DFT results

r²SCAN + spin-orbit coupling run on Rb2ZrI4Br2 (space group I4/mmm) finished: VB spin splitting = 0.00 meV, valence-band linear Rashba/Dresselhaus spin-splitting coefficient = 0.00 eV Å, CB spin splitting = 0.00 meV, linear spin-splitting coefficient of the conduction band = 0.00 eV Å
r²SCAN + spin-orbit coupling run on C15H12S8 (space group P21/c) finished: VB spin splitting = 0.00 meV, valence-band linear Rashba/Dresselhaus spin-splitting coefficient = 0.00 eV Å, CB spin splitting = 0.00 meV, linear spin-splitting coefficient of the conduction band = 0.00 eV Å
r²SCAN + spin-orbit coupling run on BiCu3Se3 (space group R-3) finished: VB spin splitting = 0.00 meV, valence-band linear Rashba/Dresselhaus spin-splitting coefficient = 0.00 eV Å, CB spin splitting = 0.00 meV, linear spin-splitting coefficient of the conduction band = 0.00 eV Å
r²SCAN + spin-orbit coupling run on NiGeSe3 (space group C2/m) finished: VB spin splitting = 0.00 meV, valence-band linear Rashba/Dresselhaus spin-splitting coefficient = 0.00 eV Å, CB spin splitting = 0.00 meV, linear spin-splitting coefficient of the conduction band = 0.00 eV Å
r²SCAN + spin-orbit coupling run on ordered Zr0.5Ti0.5O2 (space group P21212) finished: VB spin splitting = 0.00 meV, CB spin splitting = 0.00 meV
r²SCAN + spin-orbit coupling run on Na2CdSnO4 (space group P2/m) finished: VB spin splitting = 0.00 meV, valence-band linear Rashba/Dresselhaus spin-splitting coefficient = 0.00 eV Å, CB spin splitting = 0.00 meV, linear spin-splitting coefficient of the conduction band = 0.00 eV Å
r²SCAN + spin-orbit coupling run on Ca3Sn2O7 (space group Cmcm) finished: VB spin splitting = 0.00 meV, valence-band linear Rashba/Dresselhaus spin-splitting coefficient = 0.00 eV Å, CB spin splitting = 0.00 meV, linear spin-splitting coefficient of the conduction band = 0.00 eV Å
r²SCAN + spin-orbit coupling run on BaCa2(CO3)2F2 (space group Cmcm) finished: VB spin splitting = 0.00 meV, valence-band linear Rashba/Dresselhaus spin-splitting coefficient = 0.00 eV Å, CB spin splitting = 0.00 meV, linear spin-splitting coefficient of the conduction band = 0.00 eV Å
r²SCAN + spin-orbit coupling run on C7H2ClF3O2 (space group P21/c) finished: VB spin splitting = 0.00 meV, valence-band linear Rashba/Dresselhaus spin-splitting coefficient = 0.00 eV Å, CB spin splitting = 0.00 meV, linear spin-splitting coefficient of the conduction band = 0.00 eV Å
r²SCAN + spin-orbit coupling run on BaSrOTe (space group P4/nmm) finished: VB spin splitting = 0.00 meV, valence-band linear Rashba/Dresselhaus spin-splitting coefficient = 0.00 eV Å, CB spin splitting = 0.00 meV, linear spin-splitting coefficient of the conduction band = 0.00 eV Å
r²SCAN + spin-orbit coupling run on La3Mo4O16F (space group P-1) finished: VB spin splitting = 0.00 meV, valence-band linear Rashba/Dresselhaus spin-splitting coefficient = 0.00 eV Å, CB spin splitting = 0.00 meV, linear spin-splitting coefficient of the conduction band = 0.00 eV Å
r²SCAN + spin-orbit coupling run on CsK2HgBr5 (space group Immm) finished: VB spin splitting = 0.00 meV, valence-band linear Rashba/Dresselhaus spin-splitting coefficient = 0.00 eV Å, CB spin splitting = 0.00 meV, linear spin-splitting coefficient of the conduction band = 0.00 eV Å
r²SCAN + spin-orbit coupling run on C11H24N2O4 (space group P1) finished: VB spin splitting = 2 meV, CB spin splitting = 0.00 meV
r²SCAN + spin-orbit coupling run on C3H4N3ORbS3 (space group P-1) finished: VB spin splitting = 0.00 meV, valence-band linear Rashba/Dresselhaus spin-splitting coefficient = 0.00 eV Å, CB spin splitting = 0.00 meV, linear spin-splitting coefficient of the conduction band = 0.00 eV Å
r²SCAN + spin-orbit coupling run on YPaS4 (space group C2/m) finished: VB spin splitting = 0.00 meV, valence-band linear Rashba/Dresselhaus spin-splitting coefficient = 0.00 eV Å, CB spin splitting = 0.00 meV, linear spin-splitting coefficient of the conduction band = 0.00 eV Å
r²SCAN + spin-orbit coupling run on orthorhombic germanium disulphide (space group Fdd2) finished: VB spin splitting = 1 meV, CB spin splitting = 9 meV